1. zincblende AlN: DFT (r2SCAN) lightest principal electron mass 0.38 m_0, heaviest principal electron mass 0.38 m_0, electron DOS mass 0.80 m_0, interband spacing to the next-higher band at the electron band edge 5.00 eV, minimum CB to CB+1 separation ΔE_min around the CBM 5.00 eV, smallest principal effective mass of holes 1.38 m_0